Simulation summary

| Formula | System | Functional | Highest Hirshfeld spin density on any one CH<sub>3</sub> group | Spin population from Hirshfeld analysis on the carbon atom carrying no hydrogen | Lowest spin population on an individual nitrogen atom from Hirshfeld analysis | max. Hirshfeld spin on any one N atom | Hirshfeld spin density on each CH group |
|---|---|---|---|---|---|---|---|
| gaseous iPr-amd | name: the neutral radical of the N,N'-diisopropylacetamidinato ligand | ωB97X-D3(BJ) | 0.01 | -0.06 | 0.43 | 0.50 | 0.03 |